Computed values

| Compound | Case | Theory | Remark | C_Q(¹¹⁵In) [MHz] |
|---|---|---|---|---|
| amorphous In-Zn-O with In:Zn = 5:1 | In atom (bonded to 5 O; 3.08 Å from the defect) at interstitial H (charge +1; as a hydroxyl; nearest metals In at 2.6 Å, In at 2.8 Å, In at 2.9 Å, In at 2.9 Å and In at 3.1 Å) | HSE06 on r2SCAN geometries | such values missed their lab check, which had only other elements; a learned potential made the glass | -170 |
| amorphous In-Zn-O with In:Zn = 2:1 | In atom (bonded to 6 O at 2.10 to 2.35 Å), defect-free, melt-quenched sample 7 | r2SCAN with semicore states | such values missed their lab check, which had only other elements; a learned potential made the glass | -260 |